Calculated properties

crystal; case; functional; remark; result
HI adsorbed on Rh(111) precovered with 1.3 hfac per nm²; 1.57 nm² cell, hfac: hexafluoroacetylacetonate; rev-vdW-DF2; this method missed its lab check on clean surfaces; adsorption energy ΔE_ads (exothermic negative) -1.00 eV
Mo(N(CH3)2)4 adsorbed on Mo(321) precovered with 10.8 O per nm²; 1.67 nm² cell; r2SCAN+rVV10//rev-vdW-DF2; "the same calculation in rev-vdW-DF2 missed its lab check on clean surfaces; the layer rearranges into a higher form than its reference, and a lower one may exist"; adsorption energy ΔE_ads (exothermic negative) -3.51 eV
AsH3/wz-ZnO(10-10) (clean); non-dissociative adsorption, θ = 0.75 nm⁻²; rev-vdW-DF2//r2SCAN+rVV10; not checked against measurements; adsorbate binding energy E_b (more negative = stronger binding) -0.75 eV
ZrCp(NMe2)3 adsorbed on bare In0.5Ga0.5As(110); non-dissociative adsorption, θ = 0.51 nm⁻²; rev-vdW-DF2//r2SCAN+rVV10; "the same calculation in r2SCAN+rVV10 missed its lab check; the alloy is an ordered stand-in"; adsorbate binding energy E_b (more negative = stronger binding) -1.19 eV
SiHMe3 adsorbed on hydroxylated rutile SnO2(110), with 4.7 terminal OH and 4.7 bridging OH per nm²; coverage 0.78 per nm², intact; RPBE-D3//r2SCAN+rVV10; "not checked against measurements; depends on the slab's thickness; at best metastable, as a reacted form is lower in r2SCAN+rVV10"; adsorbate binding energy E_b (more negative = stronger binding) -0.39 eV
SiH(NMe2)3 adsorbed on bare bixbyite In2O3(111); non-dissociative adsorption, θ = 0.56 nm⁻²; RPBE-D3//r2SCAN+rVV10; "not checked against measurements; at best metastable, as a reacted form is lower in r2SCAN+rVV10"; adsorbate binding energy E_b (more negative = stronger binding) -1.24 eV
atomic Cl adsorbed on Si-terminated CoSi2(111) precovered with 3.4 acac per nm²; 1.49 nm² cell, acac: acetylacetonate; RPBE//rev-vdW-DF2; "the same calculation in rev-vdW-DF2 missed its lab check on clean surfaces; the surface itself rearranges; the layer has a lower arrangement that the search missed"; adsorption energy ΔE_ads (exothermic negative) -3.35 eV
Ru(CO)5 on CO/Ru(0001) at a precoverage of 7.5 CO/nm²; supercell area of 1.59 nm²; rev-vdW-DF2; "this method missed its lab check on clean surfaces; a ligand is bound by another atom than usual; an adsorbed state may be short-lived"; adsorption energy ΔE_ads (exothermic negative) -3.59 eV